{"compound": "Li2GeVO5", "space_group": "P4/nmm", "method": "r2SCAN+U and HSE06", "maximum polar-mode LO frequency ωLO [1/cm]": 994}
{"compound": "ScIn3S6", "space_group": "R3", "system": "at 300 K", "method": "r²SCAN", "50% thermal conductivity accumulation frequency [1/cm]": 41, "90% thermal conductivity accumulation frequency [1/cm]": 108}
{"compound": "YAgO2", "space_group": "R-3m", "method": "r²SCAN", "remark": "without LO-TO splitting", "top zone-centre optical mode [1/cm]": 609}
{"compound": "TiSnO4", "space_group": "Cm", "system": "at 300 K", "method": "r²SCAN", "percentage ratio of third-order to harmonic forces under classical thermal sampling": 14, "four-phonon share of heat-carrying phonon scattering in per cent": 6, "percentage contribution of tunneling to thermal conductivity": 7}
{"compound": "Rb2Ni2TeO6", "space_group": "C2/m", "system": "at 300 K", "method": "r2SCAN+U", "a-axis lattice thermal conductivity of a single 100 nm grain [W/m·K]": 3.2, "grain-interior phonon thermal conductivity parallel to b at 100 nm grain size [W/m·K]": 3.2, "lattice thermal conductivity along the c axis within a single 100 nm grain [W/m·K]": 1.7}
{"compound": "SrInAs", "space_group": "Pnma", "method": "r2SCAN+rVV10", "remark": "may be too low, without LO-TO splitting", "highest lattice vibrational frequency [1/cm]": 214}
{"compound": "BaGe2P2", "space_group": "P42mc", "system": "free holes", "method": "r2SCAN + SOC", "remark": "The undoped crystal's own electrons and holes change the coefficient by 10 μV/K or more up to 10¹⁸ per cm³ at 900 K, and the second set's often at heavier doping and lower temperature too. Those values hang on the gap, and on giving electrons and holes the same relaxation time. r2SCAN usually makes a gap too narrow. HSE06 gives these bands a gap of 1.25 eV", "thermoelectric power (TEP) at 900 K with doping of 1e+18 per cubic centimetre [uV/K]": 421, "thermoelectric power (TEP) at 900 K with doping of 1e+19 per cubic centimetre [uV/K]": 342, "thermoelectric power (TEP) at 900 K with doping of 1e+20 per cubic centimetre [uV/K]": 177, "thermoelectric power (TEP) at 900 K with doping of 1e+21 per cubic centimetre [uV/K]": 96}
{"compound": "LiCo5S8", "space_group": "F-43m", "method": "r²SCAN", "E_f [eV atom⁻¹]": -0.60}